Calculated properties

Within DFT-PBE, HfTaO₄(11-20) (R-3m) (3.5 Å slab) is found to have a surface energy of 0.70 J/m2.
The (11-20) surface of MoP (P63/mmc) (12.9 Å film) was studied in DFT-PBE, where its surface energy equals 1.68 J/m2.
Within DFT-r2SCAN, the (11-20) surface of SnHfGe2 (R3m) (8.7 Å film) (remark: doubtful: the cells may differ in a second way, such as a distortion that only some of them made, so their differences needn't come from the stated change) is found to have a density of states within about 0.2 eV of the Fermi level of 0.532 states/eV per atom.
ZnCdIn₄S₈ (F-43m) was studied in DFT (LDA) (remark: doubtful: it includes the strain energy of another functional's geometry), where its energy of mixing from ZnIn2S4 and CdIn2S4 in the Fd-3m structure equals 6.786 meV/atom.
Within PET-OMat-S (machine-learned potential), a Zn_Cu center in CuGaI₄ (I-4) (1 out of 5) (remark: doubtful: it relaxed to a cell whose proportions differ from the given one's by over 8%) is found to have a substitution energy of -0.18 eV.
A V_Ge⁰ center (site 2 of 2) in α-Ge₃N₄ (28 atoms per supercell) was studied in DFT-PBE, where its net spin moment of the cell equals 4 μB and its largest spin moment on one atom equals 1.051 μB.
Within DFT-r2SCAN, WMo₃(0001) (R-3m) (3.7 Å slab) is found to have a density of states within about 0.2 eV of the Fermi level of 1.356 states/eV per atom.
Ba₂PdO₃(010) (Immm) (6.2 Å slab) was studied in PET-OMat-S (machine-learned potential), where its surface energy equals 0.86 J/m2.
Within DFT-PBEsol, a V_Zn⁰ center (site 2 of 3) in CdHgZn₃S₅ (Cm) (30-atom cell, μ_i = μ_i(pure element)) is found to have a formation energy of 3.75 eV.
A V_Ni⁰ center (site 2 of 2) in Ni₃Fe (I4/mmm) (supercell of 32 atoms, under nickel-rich conditions) was studied in PET-OMat-S (machine-learned potential), where its formation energy equals 1.77 eV.
Within MACE-MPA-0 (machine-learned potential), Hf5Zr2N7 (Immm) is found to have a shear modulus (Hill average) of 127.5 GPa, a Young's modulus (Hill average) of 330.5 GPa and a Poisson's ratio (Hill average) of 0.296.
Within DFT-PBEsol, B2 ZrRu (Pm-3m) is found to have a density of states within about 0.4 eV of the Fermi level of 0.375 states/eV per atom.
Within DFT-PBEsol, Se substituting for I in a sheet of ZnI2 (1 in 24) is found to have an ionization energy of 5.82 eV.
Within DFT-PBEsol, the (10-10) surface of wurtzite BP (P63mc) (5.5 Å film) is found to have an electron affinity of 4.59 eV.
A Ti_Hf center in HfNbAlC (P-3m1) (1 out of 8) was studied in DFT-PBEsol, where its density of states within about 0.4 eV of the Fermi level equals 0.345 states/eV per atom.
WSiC₂ (R3m) was studied in DFT-PBEsol (remark: doubtful: it includes the strain energy of another functional's geometry), where its formation energy equals 0.29 eV/atom.